Simulation summary

amorphous SiO2 with 4.1 OH per nm², reaction O-H* + RuCp2 → O-Ru(C5H5)* + CpH (RuCp2 = bis(cyclopentadienyl)ruthenium) at a full inhibitor layer of bis(dimethylamino)dimethylsilane (bound by SiMe2(NMe2)2 + H* → SiC4H12N* + C2H7N; 2.1 per nm²), less one molecule per cell,, 1.45 nm² cell by HSE06-D3(BJ)//r²SCAN+rVV10 (remark: not checked against measurements; one patch of a glass that a learned potential made; the reference layer relaxed to a lower form; the slab has a lower form) => apparent barrier (transition state vs. separated reactants) 1.76 eV, activation energy from the adsorbed state 2.57 eV, shift of the transition-state energy by the inhibitor, inhibited less uninhibited surface, each at its best site 0.99 eV, E(adsorbed products) − E(separated reactants) 0.99 eV, reaction energy from the separated reactants to the separated products 2.03 eV
NH2/NH-terminated amorphous Si3N4 (4.3 NH2/nm², 4.3 NH/nm²), reaction N-H* + MoO2Cl2 → N-MoO2Cl* + HCl at a full inhibitor layer of trichloro(propyl)silane (bound by Si(nPr)Cl3 + H* → SiC3H7Cl2* + HCl; 2.6 per nm²), 1.16 nm² cell by HSE06-D3(BJ)//r²SCAN+rVV10 (remark: not checked against measurements; from a constrained structure, not a true saddle; its edge-sharing tetrahedra may be unusually reactive; one patch of a glass that a learned potential made; the products lie above the transition state; the slab has a lower form) => apparent barrier (transition state vs. separated reactants) 0.13 eV
clean Ru(0001), reaction NiCp2 → Ni(C5H5)* + C5H5* (NiCp2 = bis(cyclopentadienyl)nickel), 1.01 nm² cell by optB88-vdW//r²SCAN+rVV10 (remark: r2SCAN+rVV10 missed its lab check on barriers; a higher saddle may lie on the way; crowded by its periodic images) => apparent barrier (transition state vs. separated reactants) -3.29 eV
a-Al2O3 (7.2 OH/nm²), reaction WF6 → WF5* + F* at a full inhibitor layer of aniline (bound by aniline + OH* → C6H6N* + H2O; 4.5 per nm²), 1.11 nm² cell by r²SCAN+rVV10 (remark: not checked against measurements; a higher saddle may lie on the way; one patch of a glass that a learned potential made; the slab has a lower form) => apparent barrier (transition state vs. separated reactants) 1.86 eV, activation energy from the adsorbed state 2.17 eV, shift of the transition-state energy by the inhibitor, inhibited less uninhibited surface, each at its best site 3.32 eV
bare W(110), reaction HfCl4 → HfCl3* + Cl* at a full inhibitor layer of (dimethylamino)trimethylsilane (bound by SiMe3(NMe2) → SiC5H14N* + ½ H2; 2.0 per nm²), 1.48 nm² cell by r²SCAN+rVV10 (remark: not checked against measurements; the inhibitors move aside, over an unknown barrier; the top may be a constrained point on the way into the layer) => apparent barrier (transition state vs. separated reactants) -0.16 eV, shift of the transition-state energy by the inhibitor, inhibited less uninhibited surface, each at its best site 2.86 eV